Simulation summary

Sn7SSe5Te (space group R3m), constrained to the Ge7SSe5Te lattice by r2SCAN meta-GGA → electronic DOS in a window of about ±0.4 eV centered on the Fermi energy 0.167 states/eV per atom
InGeSb (space group P3m1) by HSE06 hybrid DFT → electronic DOS in a window of about ±0.4 eV centered on the Fermi energy 0.307 states/eV per atom, ω_max(Γ) of the simulation cell 172.5 cm-1
TaPSe (space group Immm) by DFT-LDA → electronic DOS in a window of about ±0.4 eV centered on the Fermi energy 0.431 states/eV per atom
ZrSc2Pt3Pd3In3 (space group Imm2), (100) plane strained biaxially by -1% by r2SCAN meta-GGA → electronic DOS in a window of about ±0.4 eV centered on the Fermi energy 0.483 states/eV per atom, ΔE vs. the undeformed cell 2.561 meV/atom, mean in-plane stress σ_∥ (positive = tensile) -2.404 GPa
B2 cobalt monoaluminide (space group Pm-3m) by LDA (VWN) → electronic DOS in a window of about ±0.4 eV centered on the Fermi energy 0.505 states/eV per atom
ordered TiNbSe0.5S0.5 (space group Imma), shear strain of +3.38% between the [010] and [001] directions by rVV10 → electronic DOS in a window of about ±0.4 eV centered on the Fermi energy 0.670 states/eV per atom, ΔE vs. the undeformed cell 1.830 meV/atom, stress in shear 0.962 GPa
VF3 (space group Pm-3m) by OFR2 → electronic DOS in a window of about ±0.4 eV centered on the Fermi energy 0.603 states/eV per atom, spin polarisation of the electronic states near the Fermi level 100 %, max. atomic spin moment m_s 1.863 μ_B
Sc9Hf2Zr (space group Immm), -1.5% uniaxial strain parallel to [010] by HSEsol → electronic DOS in a window of about ±0.4 eV centered on the Fermi energy 1.194 states/eV per atom, ΔE vs. the undeformed cell 0.677 meV/atom, uniaxial stress (tension positive) -0.670 GPa
CuPtSn8 (space group C222) by DFT (PBEsol) → electronic DOS in a window of about ±0.4 eV centered on the Fermi energy 0.398 states/eV per atom, ω_max(Γ) of the simulation cell 160.3 cm-1, enthalpy of mixing ΔH_mix from the Ccce end members PtSn4 and CuSn4 4.997 meV/atom
ordered Ba0.5Sr0.5Au2AgZn2 (space group C2/m), at 6 GPa by r2SCAN meta-GGA → electronic DOS in a window of about ±0.4 eV centered on the Fermi energy 0.326 states/eV per atom
ordered Sn0.2Ge0.8 (space group C2/m) by DFT (PBEsol) → electronic DOS in a window of about ±0.4 eV centered on the Fermi energy 0.071 states/eV per atom, ω_max(Γ) of the simulation cell 274.7 cm-1
MoNiGe (space group Pnma) by MS-B86bl → electronic DOS in a window of about ±0.4 eV centered on the Fermi energy 0.672 states/eV per atom
Ta5Ni (space group P2/m) by HSE06 hybrid DFT → electronic DOS in a window of about ±0.4 eV centered on the Fermi energy 0.769 states/eV per atom
V4Fe3W (space group Im-3m) by OFR2 → electronic DOS in a window of about ±0.4 eV centered on the Fermi energy 0.952 states/eV per atom, spin polarisation of the electronic states near the Fermi level 40.46 %, max. atomic spin moment m_s 1.292 μ_B, enthalpy of mixing ΔH_mix from the Pm-3m end members VW and VFe 37.83 meV/atom
ordered Pt4PdZn0.5Hg0.5 (space group I4/mmm), constrained to the Pt8Ni2ZnHg lattice by HSE06 hybrid DFT → electronic DOS in a window of about ±0.4 eV centered on the Fermi energy 0.793 states/eV per atom
CuAg2 (space group Fmmm) by HSE06 hybrid DFT (remark: doubtful: the cells may differ in a second way, such as a distortion that only some of them made, so their differences needn't come from the stated change) → electronic DOS in a window of about ±0.4 eV centered on the Fermi energy 0.231 states/eV per atom